[r2SCAN meta-GGA] CaMg5O6 (calcium magnesium oxide) (C2/m): volume = 10.1 A^3/atom
[r2SCAN+U] LiTiVO4 (P43): net magnetic moment μ = 0.00 Bohr magnetons per atom
[r2SCANh] Bi12ZrO20 (I23): clamped-ion dielectric permittivity ε(∞) = 5.40, frequency of the lowest Γ-point optical mode = 37 cm⁻¹, highest zone-centre phonon wavenumber with the longitudinal-optical (LO) correction = 689 cm⁻¹
[r2SCAN meta-GGA] SrTiTeO6 (P312), temperature: 300: c-axis κ_lat at 300 K from first-principles Boltzmann transport (r²SCAN) = 4.18 W/mK
[Boltzmann equation in r2SCAN, with Fe's mass set to 27] orthorhombic LaFeO3, temperature: 300, grain: 20, mass of: Fe, mass: 27.0 (remark: without scattering by spins): b-direction κph at 300 K from the Peierls–Boltzmann equation at the r²SCAN level, with one element assigned a different atomic mass = 4.77 W/mK, κph ∥ c (300 K, phonon BTE, DFT-r2SCAN, modified mass for one element) = 5.37 W/mK, direction-averaged κL (20 nm grains, 300 K, r²SCAN phonon BTE, one element's mass changed) = 2.68 W/mK
[phonons alone in r2SCAN, at 300 K] Sr5Zn6 intermetallic (Cmmm): electron λ_mfp (300 K, r2SCAN, any SOC correction applied) = 4.7 nm, ρph(300 K) from r2SCAN with any SOC correction = 42.00 micro-ohm cm
[AMSET without the carriers' screening of phonons (r2SCAN's bands fitted to HSE06's, with spin-orbit coupling)] high-temperature clinoenstatite (MgSiO3): electron mobility at 600 K (AMSET) = 18 cm2/V·s, peak n-type thermoelectric power factor S²σ at 600 K from AMSET = 1.5 μW/(cm K²), Seebeck coefficient calculated with AMSET at 600 K and an electron concentration of 10¹⁹ cm⁻³ = -241 uV/K, peak dimensionless figure of merit for electron carriers at 600 K with an assumed phonon thermal conductivity κph = 0.08, electron mobility μe at 600 K along the second-highest-mobility axis (AMSET) = 18 cm2/V·s, Fröhlich scattering rate for electrons in the pristine material at 600 K = 209.1 per ps
[r2SCAN meta-GGA] HgCd2Zn2Se5 (mercury cadmium zinc selenide) (I-4m2): ΔEf = -0.68 eV per atom